According to PBEsol on r2SCAN geometries, Fe on a lattice site (FeOs) in Os [P6₃/mmc, No. 194] (remark: not checked against measurements) has a solution energy of Fe relative to bulk Fe of 0.17 eV.
At the DD-PBE0 on r2SCAN geometries level, an interstitial Ir atom in normal-density a-SiO₂ generated by bond switching (charge state 0, averaged over the lowest-energy site in each cell) (remark: not checked against measurements; the glass is a bond-switching model) shows a formation energy with μ_Ir set to the energy of an isolated Ir atom of -1.41 eV.
At the RPBE on r2SCAN geometries level, an Y-on-Nb substitution (YNb) in NbSi₂ [P6₂22, No. 180] (remark: not checked against measurements) shows a solution energy of Y relative to bulk Y and bulk Nb of 1.70 eV.
According to optB86b-vdW on r2SCAN geometries, a La-on-Ti substitution (LaTi) in Ti₅Si₃ [P6₃/mcm, No. 193] (most favorable crystallographically distinct site, rich conditions limited only by the pure elements or spontaneous vacancies, no other intermetallics or compounds included) (remark: not checked against measurements) has a La impurity formation energy in the Ti-rich limit, referenced to bulk La of 2.20 eV and a La impurity formation energy in the Si-rich limit, referenced to bulk La of 0.96 eV.
At the optB86b-vdW on r2SCAN geometries level, a vanadium-on-Mo substitution in MoP [P6̄m2, No. 187] (remark: not checked against measurements) shows a solution energy of V relative to bulk V and bulk Mo of -0.35 eV.
At the PBEsol on r2SCAN geometries level, a Mn-on-Ti substitution (MnTi) in TiSi₂ [Cmcm, No. 63] (rich limits from the elemental reference phases or the onset of spontaneous vacancy formation, neglecting secondary compound phases) (remark: not checked against measurements) shows a Mn impurity formation energy in the Ti-rich limit, referenced to bulk Mn of 2.09 eV and a Mn impurity formation energy in the Si-rich limit, referenced to bulk Mn of 0.07 eV.
According to PBEsol on r2SCAN geometries, a Mg-on-Ni substitution (MgNi) in Ni₃Si [Pm3̄m, No. 221] (remark: not checked against measurements) has a solution energy of Mg relative to bulk Mg and bulk Ni of 0.94 eV.
According to RPBE on r2SCAN geometries, a Mg-on-Nb substitution (MgNb) in Nb₄N₃ [I4/mmm, No. 139] (most stable of the symmetry-inequivalent sites) (remark: not checked against measurements) has a solution energy of Mg relative to bulk Mg and bulk Nb of 0.25 eV.